First-principles data

[ωB97X-D3(BJ)] gas-phase abstraction Sc(MeCp)3 + H → Sc(cyclo[C(CH2)CHCHCHCH])(MeCp)2 + H2: Hirshfeld atomic charge of scandium in product 1 = 0.38 e, length of the hydrogen–hydrogen bond formed in the second reaction product = 0.76 angstrom, Mayer BO (new H-H bond, product 2) = 1.00